Calculated properties

1. In2NP [Pmm2], neutral In interstitial, 24-atom cell: PBEsol calculated gap between filled and empty levels 0.000 eV
2. CdI2-type NiO$_{2}$, $\mathrm{Br_{O}}$ defect, 16.7% Br doping: PBEsol0 calculated gap between filled and empty levels 0.000 eV, net spin moment of the cell 1 μB, largest spin moment on one atom 0.555 μB
3. K$_{2}$CdSn [Cmcm], $\mathrm{Ge_{Sn}}$ defect, substituted fraction x = 1/8: PBEsol calculated gap between filled and empty levels 0.000 eV
4. FrCuCl3 [C2/c], Br substituting for Cl (5-fold site), 1 in 18: HSE06 calculated gap between filled and empty levels 2.707 eV, net spin moment of the cell 6 μB, largest spin moment on one atom 0.661 μB